{"formula": "AlAs2Ga5P4", "sg": "P3m1, #156", "case": "uniaxial strain ε = -2% along [11-20]", "xc": "PET-OMat-S (machine-learned potential)", "volume per atom [Å^3/atom]": 21.9}
{"formula": "Ba4Pt", "sg": "P2/m, #10", "xc": "PET-OMat-S (machine-learned potential)", "volume per atom [Å^3/atom]": 54.9}
{"formula": "GeMgTa", "sg": "P4/nmm, #129", "xc": "r²SCAN", "electrical resistivity at 300 K [μΩ-cm]": 23.1}
{"formula": "Cu2MgS2Se2Si", "sg": "Fmm2, #42", "xc": "PBEsol", "remark": "without LO-TO splitting", "top zone-centre optical mode [1/cm]": 462}
{"formula": "Cd2SiSnSr", "sg": "I4mm, #107", "xc": "PBEsol", "lowest optical phonon frequency at Γ (imaginary shown as negative) [1/cm]": -37.76}
{"formula": "Nb4NiPd3Ta4", "sg": "I4mm, #107", "xc": "r²SCAN+SOC", "density of states within about 0.4 eV of the Fermi energy [states/eV per atom]": 0.761}
{"formula": "hafnon (HfO4Si)", "case": "uniaxial strain ε = -2% along [110]", "xc": "HSE06", "computed direct gap Eg,dir [eV]": 7.680}
{"formula": "Al3AsGaSb3", "sg": "Pmm2, #25", "case": "+0.75% (100) biaxial strain", "xc": "PBE0-1/3", "computed VBM–CBM gap [eV]": 2.30}
{"formula": "GeSi4Sn", "sg": "Imm2, #44", "case": "at p = 2 GPa", "xc": "r²SCAN", "a-axis lattice constant [Å]": 3.965, "lattice parameter b [Å]": 3.971, "cell parameter along the c axis [Å]": 16.90, "ρ [g cm⁻³]": 3.791, "mean nearest-neighbour distance [Å]": 2.405, "shortest bond length from Si to its first coordination sphere [Å]": 2.367}
{"formula": "La4S2SeTe3", "sg": "Pm, #6", "xc": "rVV10", "volume per atom [Å^3/atom]": 35.0}
{"formula": "Pt3S4O2", "sg": "R3", "xc": "SevenNet-0+D3(BJ) (machine-learned potential)", "shear modulus (VRH average) [GPa]": 22.39, "aggregate Young's modulus Y (VRH) [GPa]": 61.26, "max. Γ phonon freq. (computed cell) [1/cm]": 413.1, "ΔH_mix relative to PtO2 (P-3m1) and PtS2 (P-3m1) [meV atom⁻¹]": 170.2, "νH": 0.368}
{"formula": "Si2ZrTiO8", "sg": "Imm2", "xc": "r²SCAN", "volume per atom [Å^3/atom]": 9.7}
{"formula": "Zr2SSe2Te", "sg": "P3m1", "xc": "TM", "remark": "doubtful: it includes the strain energy of another functional's geometry", "formation energy per atom [eV per atom]": -1.34}
{"formula": "Rb4SSe", "sg": "P4/mmm", "case": "+1% biaxial strain in the (001) plane, other dimensions held", "xc": "HSE03+SOC", "remark": "without LO-TO splitting", "top zone-centre optical mode [1/cm]": 150}
{"formula": "LiTiRhGe", "sg": "F-43m", "xc": "WC", "lowest optical phonon frequency at Γ (imaginary shown as negative) [1/cm]": 197.2}
{"formula": "Ca2F6Mg", "sg": "I4/mmm, #139", "xc": "WC", "remark": "without LO-TO splitting", "top zone-centre optical mode [1/cm]": 652}
{"formula": "AsNbZr", "sg": "I4/mmm, #139", "case": "constrained to the ZrNbSb lattice", "xc": "PBEsol", "remark": "without LO-TO splitting", "top zone-centre optical mode [1/cm]": 222}
{"formula": "Rh3AuZn2", "sg": "P4/mmm", "xc": "PBEsol", "density of states within about 0.4 eV of the Fermi energy [states/eV per atom]": 1.098, "max. Γ phonon freq. (computed cell) [1/cm]": 258.1}
{"formula": "Au2CaMg", "sg": "P4/mmm, #123", "xc": "OFR2", "density of states within about 0.4 eV of the Fermi energy [states/eV per atom]": 0.385}
{"formula": "O6Ra2SeZn", "sg": "Fm-3m, #225", "xc": "AM05+U", "volume per atom [Å^3/atom]": 13.2}
{"formula": "Cs2I4Te", "sg": "I4/mmm, #139", "xc": "r²SCAN+D4", "εs": 6.6}
{"formula": "AlAs2Ga3Sb2", "sg": "R3m, #160", "case": "uniaxial strain ε = +1% along [1-100]", "xc": "r²SCAN", "volume per atom [Å^3/atom]": 26.1}
{"formula": "FeGa", "sg": "P6/mmm", "xc": "HSE06", "computed VBM–CBM gap [eV]": 0.00}
{"formula": "CoNi3Sc6Zn2", "sg": "I4mm, #107", "case": "+0.8% (001) biaxial strain", "xc": "r²SCAN", "lowest optical phonon frequency at Γ (imaginary shown as negative) [1/cm]": 79.92}